r²SCAN+D3(BJ)-ATM predicts that orthorhombic ordered Mg0.4Cd0.6O (Imm2) (remark: doubtful) has a ⟨ε_∞⟩ of 4.345 and a static refractive index n(0) averaged over directions of 2.084.
GGA-PBEsol predicts that triclinic Ga4Se2Te3S (P1) (remark: doubtful) has a ⟨ε_∞⟩ of 9.648 and a static refractive index n(0) averaged over directions of 3.106.
GAM gives Sr2HfPtO6 (C2/m) (+3% biaxial strain in the (001) plane) a ⟨ε_∞⟩ of 5.637 and a static refractive index n(0) averaged over directions of 2.374.
GGA-PBEsol predicts that tetragonal TiSi3C4 (P-4m2) (remark: doubtful) has a ⟨ε_∞⟩ of 9.895, a Tr(κ_L)/3 at 300 K of 116.8 W m⁻¹ K⁻¹, a lattice thermal conductivity κ_L along c at 300 K of 55.45 W m⁻¹ K⁻¹ and a static refractive index n(0) averaged over directions of 3.146.
AK13 predicts that CdSiF6 (Fm-3m) (at 16 GPa) has a ⟨ε_∞⟩ of 1.824, a static refractive index n(0) averaged over directions of 1.350 and an optical anisotropy Δn (n_e − n_o) of 0.000.
GGA-PBEsol predicts that orthorhombic K2RbF3 (Immm) has a ⟨ε_∞⟩ of 2.028 and a static refractive index n(0) averaged over directions of 1.424.
GGA-PBEsol gives orthorhombic InBiZnS4 (Imma) (remark: doubtful) a ⟨ε_∞⟩ of 9.328, a Tr(κ_L)/3 at 300 K of 2.604 W m⁻¹ K⁻¹, a direction-averaged lattice contribution to the thermal conductivity at 300 K with every element isotopically pure of 2.608 W m⁻¹ K⁻¹ and a static refractive index n(0) averaged over directions of 3.054.
r²SCAN gives SrPb2SnTe4 (P4/mmm) (remark: doubtful) a ⟨ε_∞⟩ of 18.96 and a static refractive index n(0) averaged over directions of 4.355.
r²SCAN+D4 gives triclinic Ga5Al3C2O8 (P1) a ⟨ε_∞⟩ of 3.527 and a static refractive index n(0) averaged over directions of 1.878.
r²SCAN gives monoclinic Rb2Cs4OTe2 (C2/m) a ⟨ε_∞⟩ of 3.927 and a static refractive index n(0) averaged over directions of 1.982.
GGA-PBEsol predicts that tetragonal ordered Mg0.5Cd0.5Se (P-4m2) (in the unit cell of MgCdS2) has a ⟨ε_∞⟩ of 5.921, a static refractive index n(0) averaged over directions of 2.433 and an optical anisotropy Δn (n_e − n_o) of -0.022.
EV93 predicts that cubic Bi4Rh4TiHf3 (P-43m) (remark: doubtful) has a ⟨ε_∞⟩ of 19.73 and a static refractive index n(0) averaged over directions of 4.442.
GGA-PBEsol predicts that cubic PdYLiSi (F-43m) (remark: doubtful) has a ⟨ε_∞⟩ of 20.00, a Tr(κ_L)/3 at 300 K of 3.300 W m⁻¹ K⁻¹, a direction-averaged lattice contribution to the thermal conductivity at 300 K with every element isotopically pure of 3.357 W m⁻¹ K⁻¹ and a static refractive index n(0) averaged over directions of 4.472.
N12 gives rhombohedral RhBiF6 (R-3) a ⟨ε_∞⟩ of 3.470 and a static refractive index n(0) averaged over directions of 1.863.
r²SCAN gives Cs3KAu2AsP (Pm) (+2% biaxial strain in the (001) plane) (remark: doubtful) a ⟨ε_∞⟩ of 6.230 and a static refractive index n(0) averaged over directions of 2.496.
GGA-PBEsol gives tetragonal PtSnO4 (I41md) (remark: doubtful) a ⟨ε_∞⟩ of 7.588 and a static refractive index n(0) averaged over directions of 2.755.
r²SCAN+D3(BJ) predicts that triclinic SiGe3N4O2 (P1) has a ⟨ε_∞⟩ of 3.655 and a static refractive index n(0) averaged over directions of 1.912.
GGA-PBEsol gives monoclinic Zn2Ge2P3As (C2) (remark: doubtful) a ⟨ε_∞⟩ of 13.16 and a static refractive index n(0) averaged over directions of 3.627.
r²SCAN gives Zn3AsBrCl2 (Pm) a ⟨ε_∞⟩ of 4.370 and a static refractive index n(0) averaged over directions of 2.090.
r²SCAN+D3(BJ) predicts that Na2LaYSe4 (P2/m) has a ⟨ε_∞⟩ of 5.343 and a static refractive index n(0) averaged over directions of 2.311.
GGA-PBEsol gives monoclinic Zn4Be2S2Te3Se (C2) a ⟨ε_∞⟩ of 7.615 and a static refractive index n(0) averaged over directions of 2.760.
GGA-PBEsol predicts that K2ZrCl2I4 (C2/m) has a ⟨ε_∞⟩ of 4.231 and a static refractive index n(0) averaged over directions of 2.057.
DFT-LDA gives ZnGeO3 (Amm2) (+2.4% uniaxial strain along [010]) a ⟨ε_∞⟩ of 3.415 and a static refractive index n(0) averaged over directions of 1.848.
GGA-PBEsol gives rhombohedral SnPbNa2Cl6 (R3) a ⟨ε_∞⟩ of 3.775, a static refractive index n(0) averaged over directions of 1.943 and an optical anisotropy Δn (n_e − n_o) of -0.001.
r²SCAN+D3(BJ)-ATM gives monoclinic InLi2Na3O4 (C2) a ⟨ε_∞⟩ of 3.154 and a static refractive index n(0) averaged over directions of 1.776.
GGA-PBEsol gives monoclinic ScYNa2Se2S2 (P2/m) a ⟨ε_∞⟩ of 6.280 and a static refractive index n(0) averaged over directions of 2.506.
r²SCAN gives K2ScSbTe2S2 (P2/m) a ⟨ε_∞⟩ of 7.763 and a static refractive index n(0) averaged over directions of 2.786.
GGA-PBEsol predicts that monoclinic Na4SiCN4 (C2/m) (remark: doubtful) has a ⟨ε_∞⟩ of 3.458 and a static refractive index n(0) averaged over directions of 1.859.
r²SCAN predicts that monoclinic ordered Sn0.5Ge0.5Se2 (C2) has a ⟨ε_∞⟩ of 6.405 and a static refractive index n(0) averaged over directions of 2.531.
SOGGA gives InGaAlBP4 (I-4) (remark: doubtful) a ⟨ε_∞⟩ of 10.96 and a static refractive index n(0) averaged over directions of 3.311.
GGA-PBEsol gives orthorhombic ZnCdMg2Te4 (Pmm2) a ⟨ε_∞⟩ of 7.093 and a static refractive index n(0) averaged over directions of 2.663.
GGA-PBEsol gives rhombohedral ZnCs4P2 (R-3m) (+1.6% equibiaxial strain in (0001)) (remark: doubtful) a ⟨ε_∞⟩ of 5.248 and a static refractive index n(0) averaged over directions of 2.291.